{"compound": "InGaZnO4", "space_group": "P2/m, #10", "system": "Zn on the Ga site neighboring H in an interstitial position, ordered cations, ground-state configuration in each charge state", "method": "DD-r²SCAN", "remark": "the supercell may bias an open shell's anisotropy; not checked against measurements", "dE_f/dε_∥ ((001) biaxial strain, tension positive, charge state +1, EF = E_VBM) [meV/%]": 28, "∂E_form/∂ε for [100] uniaxial loading with free lateral relaxation, tensile strain positive, charge +1, Fermi energy at the VBM [meV/%]": 6}
{"compound": "monoclinic HfO2", "space_group": "P2_1/c, #14", "system": "C in an interstitial position, energetically preferred configuration in each charge state", "method": "hybrid DFT (HSE06)", "remark": "the supercell may bias an open shell's anisotropy; not checked against measurements", "dE_f/dε_∥ ((001) biaxial strain, tension positive, charge state +1, EF = E_VBM) [meV/%]": -115, "∂E_form/∂ε for [100] uniaxial loading with free lateral relaxation, tensile strain positive, charge +1, Fermi energy at the VBM [meV/%]": -8}
{"compound": "corundum (Al2O3)", "system": "C substitutional on Al, energetically preferred configuration in each charge state", "method": "DFT (r2SCAN)", "remark": "the supercell may bias an open shell's anisotropy; not checked against measurements", "formation energy sensitivity to equibiaxial tensile strain in the (001) plane for the defect with charge 0, ∂E_form/∂ε [meV/%]": 150, "formation energy change per unit tensile strain under [100] uniaxial stress, defect charge 0 [meV/%]": 53}